DFT results

Crystal, Symmetry, Functional, Lightness in the CIE L*a*b* color space, Redness (a*), b*, CIELAB chroma C*
hexagonal LaAg5, "P6/mmm, hexagonal", r²SCAN, 80, 0.00, 5, 5
La2Zn4AlSi3, P-4m2, r²SCAN, 79, 0.00, 0.00, 0.00
monoclinic Sr3AlSi3, "C2/m, monoclinic", r²SCAN, 72, 1, -1, 1
orthorhombic Y2MnSi, "Amm2, orthorhombic", r²SCAN, 76, -4, 3, 5
ScZn17Al, R3m, r²SCAN, 87, -1, -2, 2
rhombohedral La2Pd6SiB, "R-3m, rhombohedral", r²SCAN, 75, -2, 6, 6
Sc4BiAsTe2, P2/m, r²SCAN, 65, 2, -2, 3
orthorhombic Y6Pd2In, "Immm, orthorhombic", r²SCAN, 78, -1, 6, 6
tetragonal V3MoCr2, "P4/mmm, tetragonal", r²SCAN, 81, -1, 0.00, 1
hexagonal TaNi6Cu, "P-6m2, hexagonal", r²SCAN, 81, 3, 1, 3
tetragonal Sc2IrAl8, "P4/mmm, tetragonal", r²SCAN, 80, 1, -1, 2
SrCaAu, Pnma, r²SCAN, 87, -1, 3, 3